{"compound": "CaBi2Se4", "space_group": "R-3m", "method": "r2SCAN+rVV10", "hole effective mass in the ab plane [mₑ]": 0.49, "hole effective mass along the c axis [mₑ]": 1.1}
{"compound": "La3Cu4Al2", "space_group": "C2/m", "method": "r2SCAN", "ρλ along the worst axis [×10⁻¹⁶ Ω m²]": 20.4}